Simulation summary

[DFT-r2SCAN] Rh2CuSi (space group Fm-3m, #225): interband imaginary permittivity ε″ at 0.5 eV = 15, interband imaginary permittivity ε″ at 0.75 eV = 18, interband imaginary permittivity ε″ at 1 eV = 23, interband imaginary permittivity ε″ at 1.25 eV = 25, interband imaginary permittivity ε″ at 1.5 eV = 24, interband imaginary permittivity ε″ at 2 eV = 22
[DFT-r2SCAN] SrYAlS4 (space group P21/m, #11): ΔEf = -2.0 eV atom⁻¹
[r²SCAN+U] NaZnCo2F8 (space group Cmmm, #65): Neel temperature = 15 K, mean-field transition temperature TMF = 167 K, Weiss constant θ = 149 K
[DFT-r2SCAN] CaMg3Zn8 (space group P3m1, #156) (remark: metallic, and in good metals electrons carry most of the heat): Pugh ratio (K/G) = 1.86, longitudinal sound velocity = 4.75 km s⁻¹, shear wave velocity = 2.66 km s⁻¹, average sound velocity = 2.96 km s⁻¹, Debye temperature θD = 343 K, glass limit of κ_lat = 0.85 W/(m K)
[DFT-r2SCAN] Y7Mg (space group Fm-3m, #225): electron occupation of the 4d subshell per yttrium atom = 2.1, occupied Y 4d band centre relative to EF = -0.86 eV
[r²SCAN+rVV10] ordered YSb0.25As0.5P0.25 (space group P2/m, #10): single-crystal elastic constant C46 = 19.8 GPa
[DFT-r2SCAN] MoMn2PtN (space group P4/mmm): ħω_p (intraband, unscreened) = 5.18 eV, lowest principal unscreened plasma frequency = 4.94 eV, lowest plasmon energy = 19.43 eV, localized surface plasmon resonance quality factor −ε1/ε2 at 633 nm = 0.15, opaque-surface solar absorptance α_sol = 39 %, visible light transmission (VLT) through a 10 nm film = 28 %
[DFT-r2SCAN] Ag2ZnGa5 (space group C2/m, #12): real relative permittivity (n² − k²) at 633 nm = -33, ε″(633 nm) = 27
[DFT-r2SCAN] YMgPdAu (space group F-43m, #216): interband imaginary permittivity ε″ at 3 eV = 5.4, interband imaginary permittivity ε″ at 5 eV = 5.7
[DFT-r2SCAN] NbW4Si10 (space group I4/mmm, #139): interband imaginary permittivity ε″ at 3 eV = 23, interband imaginary permittivity ε″ at 5 eV = 23
[DFT-r2SCAN] FeCoNiIr (space group Pmmm, #47): electron occupation of the 5d subshell per iridium atom = 8.1, occupied Ir 5d band centre relative to EF = -3.26 eV
[r²SCAN+rVV10] KNaPuCl6 (space group P-31c, #163): computed band-gap energy = 1.2 eV